Calculated properties

r2SCAN+rVV10 on rescaled rev-vdW-DF2 geometries gives substitutional Mo at a top-layer Si site of the Si-terminated tetragonal MoSi$_2$(112) surface (remark: the same calculation in rev-vdW-DF2 missed its lab check on pure metals) a substitutional energy of Mo at the Si site (μ_Mo and μ_Si from the pure solids) of 2.17 eV and an energy of the impurity at this site relative to the same kind of site 4.4 Å deep (negative means more stable here) of -0.29 eV.
BEEF-vdW on rescaled rev-vdW-DF2 geometries predicts that substitutional Mg at a top-layer Al site of the Al-terminated γ-TiAl(110) surface (indices in the basis of the four-atom cell's lattice vectors) (remark: the same calculation in rev-vdW-DF2 missed its lab check on pure metals) has a substitutional energy of Mg at the Al site (μ_Mg and μ_Al from the pure solids) of 0.20 eV and an energy of the impurity at this site relative to the same kind of site 5.5 Å deep (negative means more stable here) of -1.17 eV.
BEEF-vdW on rescaled rev-vdW-DF2 geometries gives the Ga_Al defect 2.4 Å below the Al(111) surface (remark: the same calculation in rev-vdW-DF2 missed its lab check on pure metals) a ΔE for host + GaH$_3$(g) → host with Ga in place of one Al + 3/2 H$_2$(g) + Al(s) of -1.22 eV and an energy of the impurity at this site relative to the same kind of site 4.7 Å deep (negative means more stable here) of -0.03 eV.
r²SCAN gives substitutional Mo on the Ni site in amorphous Ni$_{50}$Zr$_{50}$ (average over sites) (remark: not checked against measurements; a learned potential made the glass; only 2 sites gave a value) a ΔE$_{sub}$, reference: bulk Mo, bulk Ni of 1.48 eV.